1. Cu5MgSc4 (#123), neutral Mg monovacancy (V(Mg)), vs. pure elements, 40 atoms/cell: LDA (remark: doubtful: it includes the strain energy of another functional's geometry) formation energy E_f 2.4 eV
2. C15 Fe2Yb, neutral Yb monovacancy (V(Yb)), Yb-rich limit, 24-atom supercell: optB88-vdW (remark: doubtful: it includes the strain energy of another functional's geometry) formation energy E_f 2.3 eV
3. In2Rh3Y3 (#193), neutral In antisite on the Rh site (In(Rh)), vs. pure elements, 32 atoms/cell: PBEsol formation energy E_f 1.2 eV
4. Bi5Ca2In (#139), neutral In antisite on the Bi site (In(Bi)) (next to 8 Bi and 4 Ca), vs. pure elements, 32 atoms/cell: optB88-vdW (remark: doubtful: it includes the strain energy of another functional's geometry) formation energy E_f -0.1 eV
5. Ru5Sc4V (#123), neutral Ru antisite on the vanadium site (Ru(V)), vs. pure elements, 40 atoms/cell: PBEsol formation energy E_f 1.7 eV
6. ZrNi5Al4 (P4/mmm), neutral Ni vacancy (site 3 of 3), 40-atom cell, from the pure elements: TM (remark: doubtful: it includes the strain energy of another functional's geometry) formation energy E_f 1.5 eV
7. Au3La2RhZn4 (#115), neutral Au monovacancy (V(Au)) (4-fold site), vs. pure elements, 30 atoms/cell: MACE-MPA-0 (machine-learned potential) (remark: doubtful: it relaxed to a cell whose proportions differ from the given one's by over 8%) formation energy E_f 0.7 eV
8. Br6Cs2MnSr (#164), neutral Sr self-interstitial (Sr(i)), vs. pure elements, 30 atoms/cell: MACE-MPA-0 (machine-learned potential) formation energy E_f 0.0 eV
9. C3Nb2VW (#160), neutral W antisite on the vanadium site (W(V)), vs. pure elements, 28 atoms/cell: N12 (remark: doubtful: it includes the strain energy of another functional's geometry) formation energy E_f 0.3 eV
10. Al4C6HfZr2 (#160), neutral C monovacancy (V(C)) (site 4 of 6), vs. pure elements, 52 atoms/cell: r²SCAN+SOC (remark: doubtful: it includes the strain energy of another functional's geometry) formation energy E_f 2.0 eV
11. PbPt5Si (#123), neutral Pb self-interstitial (Pb(i)), vs. pure elements, 28 atoms/cell: r²SCAN+rVV10 formation energy E_f 4.2 eV
12. Rh7Ta (#225), neutral interstitial O (O(i)), Rh-rich limit, 32-atom supercell: r²SCAN+D3(BJ)-ATM formation energy E_f 0.3 eV